Computed values

* low quartz (SiO2), N at the O position adjacent to an O-site vacancy: hybrid DFT (HSE06) (remark: N_O–v_O(+2) is lower with its parts further apart; a lower state of N_O–v_O(+2) may be missing; N_O–v_O(+2) may not be converged) net spin moment (charge +2) 1 μB
* a-Ti–W–Zr (49 at.% Ti, 33 at.% W and 18 at.% Zr): DFT (r2SCAN) (remark: a learned potential made the glass; the density missed its lab check) mean coordination by solid-angle shells 12.500, mean bond length by solid-angle shells 2.949 Å
* CuAuSb2 (Amm2): DFT (r2SCAN) daylight through a 10 nm film 28 %
* MnGeTe4 (P2/m): r2SCAN + SOC magnetic anisotropy constant 0.93 MJ/m³, magnetic anisotropy energy 0.95 meV per magnetic atom, magnetic anisotropy field 11 T, magnetic hardness parameter 5.29, bound on the energy product 8 kJ/m³
* Ti6IrSn (Pm-3): DFT (r2SCAN) mean spins with what they induce (Ti) 0.29 μB
* BiTaO4 (Pnna), W on Ta's site: r2SCAN with HSE06 band edges (remark: further charges may be stable) zero phonon line (hole capture at charge 0) 3.69 eV, relaxation energy (hole capture at charge 0) 0.85 eV, mean phonon energy (hole capture at charge 0) 81 meV, lower bound on the Huang Rhys factor (hole capture at charge 0) 10.4, classical barrier to nonradiative capture (hole capture at charge 0) 2.39 eV, emission peak if radiative (hole capture at charge 0) 2.85 eV
* (NH4)2RuCl6 (Fm-3m): r2SCAN+rVV10 mean Bader basin volume (N) 14.5 Å³, mean Bader basin volume (H) 2.8 Å³, mean Bader basin volume (Ru) 12.4 Å³, mean Bader basin volume (Cl) 27.5 Å³
* Cu2HgO4 (I41/a), Cu on Hg's site: r2SCAN with HSE06 band edges transition level below conduction band (0/-1) 0.12 eV